Calculated properties

| crystal | symmetry | case | method | remark | result |
|---|---|---|---|---|---|
| HfZrO4 (hafnium zirconium oxide) | Pc | Mg_Hf defect, total magnetic moment 1 μB for q = -1 and 0 μB for q = -2 | DD-r²SCAN | one charge is never the lowest (negative U); such values missed their lab check | classical (Franck-Condon) emission energy for radiative electron capture at charge -1 3.32 eV |
| α-Al2O3 | R-3c | C_O defect, charge +1, spin 1/2, about C1 symmetry, nucleus: Al with 6 O at 1.83 to 1.97 Å, 2.92 Å from the atom with the most spin | PBEsol on HSE06 geometries | this charge is never the stable one; the isotropic part lacks core polarization | isotropic component of the aluminum-27 hyperfine interaction 18.9 MHz; ²⁷Al anisotropic hyperfine constant b (A∥ = a + 2b) 1.66 MHz |
| gas-phase dissociation S(OH)(OiPr) → S(OiPr) + OH | - | - | r²SCAN-D4//ωB97X-D3(BJ) | not checked against measurements | bond dissociation energy at 0 K 2.97 eV |
| non-crystalline InGaZnO4 | - | In atom (bonded to 6 O; to 5 O without the defect; 2.53 Å from the defect) at interstitial H (charge +1; as a hydroxyl; nearest metals Zn at 2.3 Å, In at 2.5 Å, Zn at 2.6 Å, Ga at 2.6 Å and Zn at 2.8 Å) | HSE06 on r²SCAN geometries | such values missed their lab check, which had only other elements; a learned potential made the glass | ¹¹⁵In quadrupole coupling C_Q (eQV_zz/h) -232 MHz |